Zr4NiPtGe2Si2 (Cm)
functional: DFT (LDA)
N(E) within ~0.4 eV of EF: 0.505 states/eV per atom

TiSiGe (Fdd2), neutral Ge vacancy, 36-atom cell
functional: DFT (LDA)
N(E) within ~0.4 eV of EF: 0.471 states/eV per atom

TaW4Mo (P21/m, no. 11)
functional: HSE03
N(E) within ~0.4 eV of EF: 0.337 states/eV per atom

VPt3Se6Te2 (P-3m1, no. 164), chromium substitutional on platinum (next to 6 Te), on 1 of 9 sublattice sites
functional: rVV10
N(E) within ~0.4 eV of EF: 0.461 states/eV per atom
spin polarization ratio near the Fermi energy: 52.78 %
net spin magnetisation per cell: 6.513 μ_B
maximum atom-resolved spin moment: 2.737 μ_B

Fe8Ga (I4/mmm, no. 139)
functional: HISS
N(E) within ~0.4 eV of EF: 0.318 states/eV per atom
spin polarization ratio near the Fermi energy: -36.91 %
maximum atom-resolved spin moment: 3.023 μ_B

VAuNi4 (F-43m, no. 216)
functional: DFT-PBEsol
remark: doubtful: the average over energy may be far from the value at the Fermi level itself, and can even change the other way
N(E) within ~0.4 eV of EF: 1.165 states/eV per atom

Ti2CoAl3 (P63/mmc, no. 194), ruthenium substitutional on cobalt, x_Ru = 16.7%
functional: DFT-PBEsol
N(E) within ~0.4 eV of EF: 0.977 states/eV per atom
spin polarization ratio near the Fermi energy: 2.61 %
net spin magnetisation per cell: 8.492 μ_B
maximum atom-resolved spin moment: 0.475 μ_B

VW2CN2 (P-6m2, no. 187), neutral vanadium vacancy defect, 24 atoms per supercell
functional: DFT (r2SCAN)
N(E) within ~0.4 eV of EF: 0.319 states/eV per atom

Nb2In (I4/mmm, no. 139)
functional: HSE12s
N(E) within ~0.4 eV of EF: 0.615 states/eV per atom

Rh6Al6Si2Ge (R-3, no. 148)
functional: MS0
N(E) within ~0.4 eV of EF: 0.390 states/eV per atom

Zr2AuZn (I4/mmm, no. 139), indium substitutional on zinc, on 1 of 8 sublattice sites
functional: HSEsol
N(E) within ~0.4 eV of EF: 0.777 states/eV per atom

GeSbTe3, lead substitutional on antimony in a sheet, on 1 of 8 sublattice sites
functional: r2SCAN+SOC
N(E) within ~0.4 eV of EF: 0.500 states/eV per atom